Simulation summary

a single Hf adatom on TiN(111), with a full layer of NH in the places of the next N was studied in r2SCAN+rVV10 (remark: the adatom is metastable, as it's lower once it enters or rearranges the surface; it has partly or wholly broken a bond of the surface; an idealized termination), where its nearest H neighbor distance at the minimum-energy binding site equals 1.91 angstrom, its vertical distance above the outermost atom of the clean surface, at the minimum-energy site equals 0.24 angstrom, its Bader charge at the most stable site equals 2.21 e and its magnitude of the Hirshfeld atomic spin population N↑ − N↓ of the adatom at the minimum-energy site equals 0.00 Bohr magnetons.
a single Si adatom on diamond(111), with one H on each top C atom was studied in r2SCAN+rVV10, where its distance to the closest H atom at the transition state for the easiest surface hop equals 2.38 angstrom, its saddle-point height over the outermost atom of the clean surface, lowest-energy hopping path equals 2.04 angstrom, its q_Bader at the saddle point of the easiest hop equals -0.05 e and its absolute value of the Hirshfeld-projected spin moment on the adatom, easiest-hop TS equals 1.75 Bohr magnetons.
Within rev-vdW-DF2, a single Nb adatom on θ-TaN(0001), with a full layer of NH in the places of the next N (remark: the adatom is metastable, as it's lower once it enters or rearranges the surface; it has partly or wholly broken a bond of the surface; an idealized termination) is found to have a nearest H neighbor distance at the minimum-energy binding site of 1.87 angstrom, a vertical distance above the outermost atom of the clean surface, at the minimum-energy site of 0.10 angstrom, a Bader charge at the most stable site of 1.92 e and a magnitude of the Hirshfeld atomic spin population N↑ − N↓ of the adatom at the minimum-energy site of 0.00 Bohr magnetons.